Calculated properties

At the r2SCAN meta-GGA level, triclinic Ni5Al6O14 [P-1] shows a G-modulus of 116 GPa and a Young's modulus E of 294 GPa.